Calculated properties

Compound  Symmetry  Theory  Remark  net spin moment [μB/atom]
MgFe(OH)4  P-3m1  r²SCAN+rVV10  -  0.00
Eu4Cu2S5 (europium copper sulfide)  P-3m1  DFT (PBE)  -  2.54
Cu4SiAs3P5  P-1  hybrid DFT (HSE06)  -  0.00
MgHAsO4  Pm  DFT (r2SCAN)  -  0.00
HfCl3 (hafnium chloride)  Pmmn  r²SCAN+rVV10  -  0.00
Ti3RuPd4  P4/mmm  DFT (r2SCAN)  -  0.00
GdOs4B4 (gadolinium osmium boride)  P42/n  DFT (r2SCAN)  -  0.71
Pb2FeReO6  P4/mmm  r²SCAN+U  -  0.00
Li3NiFe2F12 (lithium nickel iron fluoride)  I41md  r²SCAN+U  -  0.06
CsTaCl6 (cesium tantalum chloride)  C2/c  rev-vdW-DF2  -  0.00
BiCdO2Cl  P21/m  hybrid DFT (HSE06)  -  0.00
intermetallic Y2Co3Al  P63/mmc  DFT (r2SCAN)  -  0.66
AlNbO4 (aluminum niobium oxide)  F-43m  DFT (PBE)  -  0.00
KSbB2O6  Cc  DFT (r2SCAN)  -  0.00
intermetallic TiMn6Ir6  Cmmm  DFT (r2SCAN)  -  0.00
MgNiO2 (magnesium nickel oxide)  Fd-3m  r²SCAN+U  -  0.50
intermetallic Fe9Rh3Ir4  Pm-3m  DFT (r2SCAN)  -  2.26
Ca2MnFeO5 (calcium manganese iron oxide)  Pnma  r²SCAN+U+rVV10  -  0.00
intermetallic NbCoBe4  P6/mmm  DFT (r2SCAN)  -  0.07
Sr2SI2  P-3m1  DFT (r2SCAN)  -  0.00
K2LiScH6 (potassium lithium scandium hydride)  Fm-3m  DFT (PBE)  -  0.00
C36 ScFe2  -  DFT (r2SCAN)  the magnetic order is undecided  1.12
CaGdTi3N5 (calcium gadolinium titanium nitride)  R3m  DFT (r2SCAN)  the magnetic order is undecided  0.69
rhombohedral YOF  R-3m  r²SCAN+rVV10  -  0.00
ZnNiMn2O6 (zinc nickel manganese oxide)  R3  DFT (PBE)  -  0.40
WTeO5  Pc  DFT (r2SCAN)  -  0.00
Rh4Be3Si (rhodium beryllium silicide)  Im-3m  DFT (r2SCAN)  -  0.00
B2O3  R32  hybrid DFT (HSE06)  -  0.00
H4POCl  Cm  r²SCAN+rVV10  -  0.00
Rb2CuTaS4 (rubidium copper tantalum sulfide)  Fddd  HSEsol  -  0.00
RbAgPdCl6  R3  HSEsol  -  0.00
Sr3SbO  Pm-3m  DFT (PBE)  -  0.00